Calculated properties

[LDA + Landauer transport] θ-CuAl2 (112)[1-10] STGB containing Mn substituted for Al, 1.21 solute atoms/nm² (remark: the same calculation in r2SCAN missed its lab check on pure metals' clean boundaries; may include another fault beside the boundary; a lower structure may exist; what a magnetic solute adds depends strongly on the functional; may not be converged): excess specific resistance relative to the clean boundary = 0.111 fΩ m², specific resistance (resistance × area) = 0.605 fΩ m², electron reflection coefficient R (mean) = 38.7 %, area-normalized Landauer conductance = 0.6401 ×10¹⁵ S/m²